DFT results

## Li6TeS2 (Immm)
G0W0 from r2SCAN results
quasi-particle gap from single-shot GW: 4.32 eV

## Ti₂Tl₂N (P6₃/mmc)
r2SCAN meta-GGA results
net magnetization: 0.00 μB/atom

## Hf₃PdPtAuAl₂Sb (P3m1)
HSE06 hybrid DFT results
calculated direct band gap: 0.65 eV
calculated SOC-corrected band gap: 0.55 eV

## CaLa₈Ru₂₇Si₁₇C (Amm2), element: Ru
r2SCAN meta-GGA results
largest isomer shift difference Δδ between Ru-99 sites: 0.18 mm/s
⁹⁹Ru quadrupole coupling: 0.67 mm/s

## Pt₈Cu₃Ag₅ (R3̄m)
r2SCAN+rVV10 results
mean atomic volume: 14.9 Å^3/atom

## CsHf2Zr2N5 (R-3m)
r2SCAN+rVV10 results
mean atomic volume: 13.8 Å^3/atom

## Mg₂Au₃TaO₆ (C2/m)
r2SCAN meta-GGA results
formation energy per atom: -1.93 eV/atom

## Na2Mo2S3 (P-1), neutral S vacancy, S-rich
r2SCAN meta-GGA results
E_f: 2.76 eV